DFT results

Formula	Space group	Theory	Remark	Excess enthalpy over a mechanical mixture of C2/m Ga₂O₃ and C2/m Al₂O₃ [meV per atom]
ordered Al₁.₅Ga₀.₅O₃	Cm, #8	r²SCAN	doubtful: it includes the strain energy of another functional's geometry	1.349